DFT results

When Mn2PdO6 (P-31m) is calculated with r²SCAN+U+rVV10, the ⟨μ_spin(Mn)⟩ including induced moments is 3 Bohr magnetons.
We ran r²SCAN+U on CaGe2VO7 (C2) and found that its ⟨μ_spin(V)⟩ including induced moments is 1 Bohr magnetons.
When Mg3CoCl8 (R-3m) is calculated with r²SCAN+U+rVV10, the ⟨μ_spin(Co)⟩ including induced moments is 3 Bohr magnetons.
When Mg14MnVO16 (Pmmm) is calculated with r2SCAN, the ⟨μ_spin(Mn)⟩ including induced moments is 4.91 Bohr magnetons and the ⟨μ_spin(V)⟩ including induced moments is 2.92 Bohr magnetons.
When Rb2CrH5 (P4/mmm) is calculated with r2SCAN, the ⟨μ_spin(Cr)⟩ including induced moments is 3.04 Bohr magnetons.
When MnGa4O8 (C2/m) is calculated with r²SCAN+U, the ⟨μ_spin(Mn)⟩ including induced moments is 3 Bohr magnetons.
We ran r2SCAN on CsOsNbO6 (Imma) and found that its ⟨μ_spin(Os)⟩ including induced moments is 1.98 Bohr magnetons.
When BaCo(PO4)F (P212121) is calculated with r²SCAN+U, the ⟨μ_spin(Co)⟩ including induced moments is 3 Bohr magnetons.